{"compound": "Y2H2ClI3", "space_group": "No. 156", "method": "rVV10", "volume [Å³/atom]": 25.0}
{"compound": "K4H2ClBr", "space_group": "P2/m", "system": "-1.5% biaxial strain in the (001) plane", "method": "PBEsol+D3", "energy relative to the unstrained cell [meV/atom]": 0.973, "mean in-plane stress, positive in tension [GPa]": -0.385}